DFT results

tantalum atom replacing nickel at the Σ3 [1-10](112) symmetric tilt grain boundary in NiAl of CsCl type, one solute per 0.80 nm² of boundary area by RPBE (remark: not checked against measurements) -> E_seg,min (from a substitutional site in bulk NiAl, negative if bound) -0.72 eV